Calculated properties

PBEsol ΔSCF on r²SCAN+rVV10 geometries run on α-cristobalite SiO2(101) with 4.9 single silanols per nm², Zr atom (in Cl2HOZr; bonded to O and 2 Cl, and to 2 O of the surface) of the adsorbed product of the step O-ZrCl3* + H2O → O-ZrCl2(OH)* + HCl (earlier: ZrCl4 binds at O-H and loses Cl as HCl), coverage 0.61 per nm² (remark: its lab check passed, but had no case like this; its calibration, in a metal, may not carry over; the product may have lower forms; less sure for a transition metal in a compound) finished: binding energy Eb of the zirconium 3d5/2 level with respect to the vacuum level of the surface without adsorbates (calibrated to one measured line) = 187.54 eV
HSE06 ΔSCF on r²SCAN+rVV10 geometries run on hydroxylated monoclinic ZrO2(-111), with 4.5 bridging OH per nm², surface Zr atom (bonded to 7 O; 1.6 Å below the adsorbate-free surface's top heavy atom) beside reacted H2S (split into SH (on Zr) and H (on O)), coverage 0.75 per nm² (remark: its lab check passed, but had no case like this; its calibration, in a metal, may not carry over; other products may be lower; less sure for a transition metal in a compound) finished: binding energy Eb of the zirconium 3d5/2 level with respect to the vacuum level of the surface without adsorbates (calibrated to one measured line) = 185.91 eV